Simulation summary

When HfCl₄ on the fully Si–CH₃ terminated Si(111) surface (molecular adsorbate, areal density 0.87 nm⁻²) is calculated with r2SCAN+rVV10, the net Bader charge on the adsorbate is 0.00 e and the vacuum level shift on adsorption is 0.10 eV.

We ran r2SCAN+rVV10 on hexafluoroacetylacetone (enol) adsorbed on β-Si3N4(0001) with 6.0 F and 6.0 NH per nm² (molecular adsorbate, areal density 0.67 nm⁻²) and found that its net Bader charge on the adsorbate is 0.00 e and its vacuum level shift on adsorption is -0.24 eV.

When atomic Cl on bare m-HfO₂ (001) (adsorbate density 0.95 nm^-2) is calculated with r2SCAN+rVV10 (remark: the surface is metastable, as it has a lower form; a bond of the surface opens), the net Bader charge on the adsorbate is -0.63 e, the vacuum level shift on adsorption is 0.37 eV and the magnitude of the adsorbate's Hirshfeld spin moment is 0.10 μB.

When Rh(acac)3 adsorbed on Rh(111) precovered with 0.6 acac per nm² (1.57 nm² cell, acac: acetylacetonate) is calculated with rev-vdW-DF2, the net Bader charge on the adsorbate is -0.78 e, the work function change on adsorption is -1.19 eV and the highest harmonic wavenumber of the adsorbate is 3110 cm-1.

When atomic O adsorbed on α-quartz SiO2(0001) with 9.7 geminal silanols per nm² (adsorbate density 0.70 nm^-2) is calculated with r2SCAN+rVV10 (remark: at best metastable, as a reacted form is lower in r2SCAN+rVV10; a bond of the surface opens), the net Bader charge on the adsorbate is -0.85 e, the vacuum level shift on adsorption is 0.12 eV and the magnitude of the adsorbate's Hirshfeld spin moment is 0.00 μB.

We ran rev-vdW-DF2 on RuO* on Ru(101̄1) and found that its net Bader charge on the adsorbate is -0.58 e, its work function change on adsorption (one adsorbate per 0.93 nm²) is -0.14 eV and its highest harmonic wavenumber of the adsorbate is 535 cm-1.

When CCH₂CHCCCH₂CHC* on Ir(111) is calculated with rev-vdW-DF2, the net Bader charge on the adsorbate is -0.87 e, the work function change on adsorption (one adsorbate per 1.03 nm²) is -1.27 eV and the highest harmonic wavenumber of the adsorbate is 3057 cm-1.

We ran rev-vdW-DF2 on MoCl₅ on CH₃-precovered Mo(110) (3.6 CH₃/nm²) (simulation cell of 1.12 nm² in the surface plane) (remark: a bond is so stretched that an adsorbate may be little more than its pieces; an adsorbed state may be short-lived; it may split as it lands) and found that its net Bader charge on the adsorbate is -1.78 e, its work function change on adsorption is 1.04 eV and its highest harmonic wavenumber of the adsorbate is 335 cm-1.